{"compound": "hexagonal Sn2Ag3Au3", "space_group": "P-6m2", "method": "r2SCAN", "density of states within about 0.2 eV of the Fermi level [states/eV per atom]": 0.257}
{"compound": "KSe4S4", "space_group": "I-4", "method": "MS-B86bl", "remark": "doubtful: the cell and its end members may not have kept one structure", "energy of mixing from KS8 and KSe8 in the I-4m2 structure [meV/atom]": 25.03}
{"compound": "tetragonal Hf2LaBaO5", "space_group": "P4/mmm", "method": "MS1", "remark": "doubtful: it includes the strain energy of another functional's geometry", "energy of formation [eV/atom]": -3.17}
{"compound": "EuGe2-type barium disilicide", "system": "at 2 GPa", "method": "r2SCAN+D3(BJ)", "density of states within about 0.2 eV of the Fermi level [states/eV per atom]": 0.326}
{"compound": "monoclinic Cd2KCsSPo2", "space_group": "Cm", "method": "PBEsol", "hole mass (harmonic mean over directions) [m_e]": 0.329, "shear modulus (Hill average) [GPa]": 7.43, "Young's modulus (Hill average) [GPa]": 19.37, "highest zone-centre vibration of the computed cell [cm⁻¹]": 311.2, "energy of mixing from Cs2Cd2SPo2 and K2Cd2SPo2 in the C2/m structure [meV/atom]": 0.659, "Poisson's ratio (Hill average)": 0.303}
{"compound": "tetragonal Ag2RbH2F", "space_group": "I4/mmm", "method": "TM", "energy of formation [eV/atom]": -0.40}
{"compound": "rhombohedral SnCoF6", "space_group": "R-3", "method": "MS0", "net moment [μB/atom]": 0.38}
{"compound": "NbMoSi4", "space_group": "C2/m", "system": "at 4.5 GPa", "method": "r2SCAN", "remark": "without LO-TO splitting", "top optical phonon [cm-1]": 407}
{"compound": "orthorhombic Al3InP2As2", "space_group": "Amm2", "method": "GFN1-xTB (tight binding)", "volume [Å³/atom]": 22.6}
{"compound": "rhombohedral NbZrHfN2", "space_group": "R3m", "method": "HSE06", "density of states within about 0.2 eV of the Fermi level [states/eV per atom]": 0.298}
{"compound": "CdScSe2", "space_group": "R-3m", "method": "PET-OMat-S (machine-learned potential)", "shear modulus (Hill average) [GPa]": 25.05, "Young's modulus (Hill average) [GPa]": 64.31, "elastic constant C11 [GPa]": 85.02, "elastic constant C12 [GPa]": 26.90, "elastic constant C13 [GPa]": 32.17, "elastic constant C33 [GPa]": 94.27}
{"compound": "monoclinic Sn2STe", "space_group": "Cm", "method": "LDA", "volume [Å³/atom]": 26.6}